DFT results

[r2SCAN+U] SrNi2(PO4)2 (P-1), (010) surface, ending in NiO over O, O, P and O, from the bulk band edges: conduction band minimum below the vacuum level = 3.21 eV
[r2SCAN] Bi₆O₈S(011̄2) surface (R3̄, rhombohedral), BiO termination above O, from the bulk band edges: conduction band minimum below the vacuum level = 2.43 eV
[HSE06] Ba₂NF(0001) surface (R3̄m, rhombohedral), half a layer of F termination above Ba, from the bulk band edges: conduction band minimum below the vacuum level = 1.38 eV
[HSE06] downeyite (SeO₂), (110) slab, half a layer of O termination above half a layer of Se, half a layer of O, half a layer of Se, 2 O, half a layer of O and Se, from the bulk band edges: conduction band minimum below the vacuum level = 4.17 eV
[HSE06] K2SnCl6 (P21/c), (10-2) surface, ending in Cl over KCl, from the bulk band edges: conduction band minimum below the vacuum level = 3.91 eV
[r2SCAN+rVV10] β-GeSe₂(001) surface (P2₁/c, monoclinic), 3 Se termination above 2 Se, from the bulk band edges: conduction band minimum below the vacuum level = 4.15 eV
[r2SCAN] Sc2Si9B36C (Cm), (110) surface, ending in SiB2 over 2 B, from the bulk band edges: conduction band minimum below the vacuum level = 4.59 eV
[r2SCAN] Sn₃Zn₃Cu₆Se₄S₈(201̄) surface (Cm, monoclinic), Cu₆Se₄S₂ termination above Zn₃Sn₃S₆, from the bulk band edges: conduction band minimum below the vacuum level = 5.36 eV
[HSE06] gallium aluminum oxide GaAlO₃ (R32, rhombohedral), (101̄1) slab, O termination above Ga, O and Ga, from the bulk band edges: conduction band minimum below the vacuum level = 3.13 eV
[HSE06] Pb₂NbO₈Se₂Cl(100) surface (P2₁, monoclinic), O termination above Se, from the bulk band edges: conduction band minimum below the vacuum level = 3.89 eV
[HSE06] Tb₄N₂Se₃(312̄) surface (C2/m, monoclinic), N termination above Tb₄Se₃, from the bulk band edges (remark: 4f levels left out): conduction band minimum below the vacuum level = 2.86 eV
[HSE06] Ni2Te3O8 (C2/c), (100) surface, ending in half a plane of O over half a plane of Te, half a plane of O and O, from the bulk band edges: conduction band minimum below the vacuum level = 1.96 eV
[r2SCAN+rVV10] Sn₂Zn₂Sb₃As(001) surface (C2, monoclinic), half a layer of Sb termination above Zn, from the bulk band edges: conduction band minimum below the vacuum level = 4.38 eV
[r2SCAN+U] BiMnGeO5 (C2/c), (001) surface, ending in half a plane of Mn over O, from the bulk band edges: conduction band minimum below the vacuum level = 4.85 eV
[HSE06] potassium lead oxide K₆Pb₂O₅ (P1̄, triclinic), (203) slab, Pb (out of PbO) termination above half a layer of K₁₂Pb₂O₈, O (out of PbO) and PbO, from the bulk band edges: conduction band minimum below the vacuum level = 0.68 eV
[r2SCAN] AgZnPO4 (P21/c), (010) surface, ending in ZnO2 over O, from the bulk band edges: conduction band minimum below the vacuum level = 4.26 eV
[HSE06] MnGe₂F₆(101̄) surface (P2₁/c, monoclinic), F termination above F and F, from the bulk band edges: conduction band minimum below the vacuum level = 1.78 eV
[HSE06] Cu2ZnSiSe2S2 (Fmm2), (010) surface, ending in half a plane of Cu over Se, from the bulk band edges: conduction band minimum below the vacuum level = 4.02 eV
[HSE06] Cd₂Ge₂AsP₃(100) surface (C2, monoclinic), half a layer of AsP termination above CdGe, from the bulk band edges: conduction band minimum below the vacuum level = 4.19 eV
[r2SCAN] lithium tantalum fluoride LiTaF₆ (R3̄, rhombohedral), (011̄2) slab, F termination above 2 F, from the bulk band edges: conduction band minimum below the vacuum level = 3.82 eV
[r2SCAN] Sc₂O₂Te(001) surface (I4/mmm, tetragonal), half a layer of Te termination above Sc, from the bulk band edges: conduction band minimum below the vacuum level = 5.42 eV
[r2SCAN+U+rVV10] vanadium fluoride VF₄ (P2₁/c, monoclinic), (100) slab, F termination above F and V, from the bulk band edges: conduction band minimum below the vacuum level = 6.88 eV
[HSE06] Ge₈Se₇S(001) surface (P1̄, triclinic), 4 Ge termination above 4 Se, from the bulk band edges: conduction band minimum below the vacuum level = 3.59 eV
[HSE06] Sc2(SeO3)(SeO4)(TeO3) (P21/c), (100) surface, ending in half a plane of O over half a plane of O and Te, from the bulk band edges: conduction band minimum below the vacuum level = 2.71 eV